First-principles data

| crystal | symmetry | system | theory | remark | result |
|---|---|---|---|---|---|
| NaHgBiF6 | P3 | neutral H interstitial, 27-atom cell, from the pure elements | hybrid DFT (HSE06) | doubtful: it includes the strain energy of another functional's geometry | defect formation energy 0.9 eV |
| Ca3Pd2 | P4/mbm | neutral Ca vacancy (6-fold site), 30-atom cell, Ca-rich | r2SCAN+SOC | doubtful: it includes the strain energy of another functional's geometry | defect formation energy 2.6 eV |
| CaLa2Zn3 | P4/mmm | neutral Ca vacancy, 24-atom cell | DFT (r2SCAN) | - | density of states within about 0.4 eV of the Fermi level 0.788 states/eV per atom |
| tetragonal CaYPd₅Si₂ | No. 123 | La substituting for Y (La_Y), sublattice concentration 1/4 | hybrid DFT (HSE06) | - | density of states within about 0.4 eV of the Fermi level 0.388 states/eV per atom |
| monoclinic W₅Mo₇ | No. 12 | Nb substituting for W (Nb_W) (next to 6 Mo and 2 W), sublattice concentration 1/15 | hybrid DFT (HSE06) | doubtful: it includes the strain energy of another functional's geometry | substitution energy -0.4 eV |
| tetragonal TaPt₁₄Cu | No. 123 | - | hybrid DFT (HSE06) | - | bulk modulus 266 GPa |
| monoclinic Hf₂Sn₂S₇Se | No. 6 | - | BEEF-vdW | - | computed widest gap near the Fermi level 0.201 eV; computed gap between filled and empty levels 0.201 eV |
| orthorhombic BaCaAg₂SeTeF₂ | No. 44 | - | hybrid DFT (HSE06) | - | computed band gap 1.8 eV |
| WRu2Si | - | (110) film, about 8 Å thick (on the ordered crystal's own axes), with Ni for the outermost Ru | DFT (PBEsol) | - | mean distance to the nearest neighbour 2.403 Å; height between the outermost atoms 6.251 Å; distance from a replaced site to the nearest atom of the rest of the film 2.249 Å |
| (010) monoclinic Cs₂K₂OsO₄ surface | No. 12 | thickness t = 12.8 Å | r2SCAN+D3(BJ) | - | electron affinity 1.9 eV |
| orthorhombic Ca₂BiAsO₆ | No. 36 | - | DFT (r2SCAN) | - | shear modulus (Hill average) 32.87 GPa; Young's modulus (Hill average) 85.68 GPa; Poisson's ratio (Hill average) 0.303; longitudinal speed of sound in a polycrystal 4.744 km/s; transverse speed of sound in a polycrystal 2.521 km/s; elastic Debye temperature 341.8 K |
| hexagonal Sc₂SbBi | No. 194 | Y substituting for Sc (Y_Sc), sublattice concentration 1/16 | PET-OMat-S (machine-learned potential) | - | substitution energy -0.3 eV |
| (001) monoclinic Pd₅Se₂ surface | No. 15 | thickness t = 13.6 Å | hybrid DFT (HSE06) | - | work function 5.1 eV |
| triclinic Y₃Au₇Ga₄ | No. 2 | Hg substituting for Ga (Hg_Ga) (5-fold site), sublattice concentration 1/8 | hybrid DFT (HSE06) | - | substitution energy 0.9 eV |
| hexagonal Lu₂O₂Se (lutetium oxyselenide) | No. 194 | neutral interstitial O (Oᵢ), 30-atom supercell, referenced to the pure elements | SevenNet-0 (machine-learned potential) | - | defect formation energy -0.8 eV |
| orthorhombic CrAlSe₃ | No. 36 | ultrathin sheet, layer count 1 | MVS | - | net moment 0.6 μB per atom |